Simulation summary

Task: estimate the r2SCAN result for BaAu2Zn3 (P6/mmm).
Answer: E_form -0.4 eV/atom